Within SevenNet-l3i5 (machine-learned potential), MgLu3O (space group Pmmm) (remark: doubtful: it relaxed to a cell whose proportions differ from the given one's by over 8%; without LO-TO splitting) is found to have a highest phonon wavenumber at q = 0 (without LO–TO splitting) of 378 1/cm.

ScCu2GaO4 (space group P-3m1) (+2.25% (0001) biaxial strain) was studied in DFT (PBEsol) (remark: without LO-TO splitting), where its highest phonon wavenumber at q = 0 (without LO–TO splitting) equals 737 1/cm.

ordered In0.2Ga0.8P (space group R3m) (ε_[0001] = +2%, uniaxial) was studied in r2SCAN meta-GGA (remark: without LO-TO splitting), where its highest phonon wavenumber at q = 0 (without LO–TO splitting) equals 378 1/cm.

Within r2SCAN meta-GGA, CdZn2Te3 (space group Cc) (remark: without LO-TO splitting) is found to have a highest phonon wavenumber at q = 0 (without LO–TO splitting) of 179 1/cm.

Within r2SCAN meta-GGA, Ba4Po3S (space group Pm-3m) (remark: without LO-TO splitting) is found to have a highest phonon wavenumber at q = 0 (without LO–TO splitting) of 109 1/cm.

Zn2Ga2O5 (space group R3m) (on the lattice of Cd2Ga2O5) was studied in DFT (PBEsol) (remark: without LO-TO splitting), where its highest phonon wavenumber at q = 0 (without LO–TO splitting) equals 562 1/cm.

Within SOGGA, RhPdCuAl (space group F-43m) (at p = 6 GPa) (remark: without LO-TO splitting) is found to have a highest phonon wavenumber at q = 0 (without LO–TO splitting) of 317 1/cm.

Within DFT (PBEsol), SrCoF6 (space group R-3m) (+2.25% strain along [1-100], no Poisson relaxation) (remark: doubtful; without LO-TO splitting) is found to have a highest phonon wavenumber at q = 0 (without LO–TO splitting) of 610 1/cm.

Within DFT-LDA, Cs4TlBr5 (space group I4) (remark: without LO-TO splitting) is found to have a highest phonon wavenumber at q = 0 (without LO–TO splitting) of 108 1/cm.

YCoGa2 (space group Cmcm) was studied in HSE06 hybrid DFT (remark: without LO-TO splitting), where its highest phonon wavenumber at q = 0 (without LO–TO splitting) equals 230 1/cm.

Within DFT (PBEsol), Sr2PdH4 (space group I4/mmm) (at the lattice parameters of Ca2PdH4) (remark: without LO-TO splitting) is found to have a highest phonon wavenumber at q = 0 (without LO–TO splitting) of 1775 1/cm.

La2SbAs (space group R-3m) was studied in PET-OMAD-S (machine-learned potential) (remark: without LO-TO splitting), where its highest phonon wavenumber at q = 0 (without LO–TO splitting) equals 172 1/cm.

Within DFT (PBEsol), LaPtBN (space group P4/nmm) (remark: without LO-TO splitting) is found to have a highest phonon wavenumber at q = 0 (without LO–TO splitting) of 1062 1/cm.

Within DFT (PBEsol), ordered Cd0.25Zn0.75Te (space group P3m1) (remark: without LO-TO splitting) is found to have a highest phonon wavenumber at q = 0 (without LO–TO splitting) of 192 1/cm.

Sn2Ge5C (space group Cmm2) (+1.6% (100) biaxial strain) was studied in PET-OMat-S (machine-learned potential) (remark: without LO-TO splitting), where its highest phonon wavenumber at q = 0 (without LO–TO splitting) equals 443 1/cm.

Within SevenNet-0 (machine-learned potential), HfCu2Si2 (space group I4/mmm) (remark: without LO-TO splitting) is found to have a highest phonon wavenumber at q = 0 (without LO–TO splitting) of 550 1/cm.